| Compound | Space group | Case | Functional | Remark | Result |
|---|---|---|---|---|---|
| monoclinic ordered In0.8Ga0.2As0.6Sb0.4 | Cm | (010)-oriented surface, 6.6 Å film | SOGGA | doubtful: it includes the strain energy of another functional's geometry | E_surf 0.53 J/m² |
| rhombohedral Ga2Ru2V3 | R-3m | (10-11)-oriented surface, 10.7 Å film | LDA | - | electronic DOS in a window of about ±0.2 eV centered on the Fermi energy 0.811 states/eV per atom |
| tetragonal CuAg2Mg | I4/mmm | - | EAM (force field) | - | bulk modulus B0 99 GPa |
| SrIr4In6 | I-42m | (001) surface, 15.0 Å film | optB88-vdW | - | work function Φ 4.09 eV |
| monoclinic Mn3NaO6 | C2/m | - | PBEsol | - | cell length a 4.871 Å; b lattice parameter 8.424 Å; cell parameter along the c axis 5.927 Å; crystallographic density Dx 4.029 g cm⁻³; mean NN distance 1.958 Å; cell angle beta (conventional cell) 105.8 degrees |
| tetragonal YCa8 | I4/mmm | - | HSE06 | doubtful: it includes the strain energy of another functional's geometry | formation enthalpy 0.05 eV atom⁻¹ |
| NiMoO4 | Cmcm | (110) surface, 14.1 Å film | r2SCAN+rVV10 | doubtful: it includes the strain energy of another functional's geometry | E_surf 2.41 J/m² |
| monoclinic ordered CaSn0.5Si0.5O3 | C2/m | - | WC | doubtful: the cell and its end members may not have kept one structure | energy of mixing ΔE_mix (reference states: CaSnO3 and CaSiO3, both in space group Cmcm) 46.96 meV per atom |
| Ag3La2GaO6 | C2/m | - | PBEsol | - | mean clamped-ion dielectric constant 5.576; direction-averaged n(0) 2.361 |
| monoclinic PbTi4SiN2 | P2/m | - | LDA | doubtful: the cells may differ in a second way, such as a distortion that only some of them made, so their differences needn't come from the stated change | electronic DOS in a window of about ±0.4 eV centered on the Fermi energy 0.584 states/eV per atom |
| hexagonal ZnSnTe2 | P63mc | 2D form, 1 layer | optB86b-vdW | doubtful | electron affinity (EA) 4.72 eV |
| L21 AlCo2Ta | - | substitutional manganese impurity at the aluminum site, 1 in 8 | r2SCAN+rVV10 | - | energy of substitution 0.77 eV |
| orthorhombic Ge2Si | C2221 | substitutional bismuth impurity at the germanium site (site 2 of 3), 1 in 32 | BEEF-vdW | - | computed largest energy gap near the Fermi level 0.643 eV; computed electronic gap between occupied and empty levels 0.000 eV |
| orthorhombic ordered Mg2.5Zn0.5Ag | Pbam | substitutional cadmium impurity at the zinc site, 1 in 4 | r2SCAN+D3(BJ)-ATM | - | electronic DOS in a window of about ±0.4 eV centered on the Fermi energy 0.278 states/eV per atom |
| monoclinic MoW5 | C2/m | (110)-oriented surface, 12.0 Å film | r2SCAN+SOC | - | electronic DOS in a window of about ±0.2 eV centered on the Fermi energy 0.629 states/eV per atom |
| tetragonal Li2B4O7 | I41cd | substitutional fluorine impurity at the oxygen site (site 3 of 4), 1 in 28 | TASK | - | M_tot per cell 0.997 μB; largest local spin magnetic moment μ_spin 0.306 μB |
| tetragonal TlLi2AsS4 | I-42m | (100)-oriented surface, 16.5 Å film | HSE06 | - | electron affinity (EA) 4.00 eV |
| trigonal ordered Mg0.375Cd0.125Zn0.5S | P3m1 | neutral cadmium-on-zinc antisite (site 4 of 4), 64-atom cell, from the pure elements | HSE06 | doubtful: it includes the strain energy of another functional's geometry | defect formation enthalpy ΔHf 0.44 eV |
| MgAg2TiS4 | I-4 | As substituting for S, 1 in 16 | HISS | doubtful | computed largest energy gap near the Fermi level 1.178 eV |
| monoclinic PbMgSe2 | C2/m | (100)-oriented surface, 4.0 Å film | rVV10 | - | computed direct band gap 2.250 eV |
| cubic GaPtGe | F-43m | - | r2SCAN | - | cell length a 5.968 Å |
| Hg2SnGeAs4 | I-4 | Zn substituting for Hg (site 1 of 2), 1 in 8 | HSE06 | doubtful: the k-points may have missed a band edge, or a crossing of bands | computed electronic gap between occupied and empty levels 0.034 eV |
| rhombohedral SnY2C | R-3m | (11-20)-oriented surface, 7.2 Å film | PBEsol | - | computed band gap 0.00 eV |
| rhombohedral Pb7S6Te | R-3m | substitutional selenium impurity at the tellurium site, 1 in 4 | r2SCAN | - | energy of substitution -0.41 eV |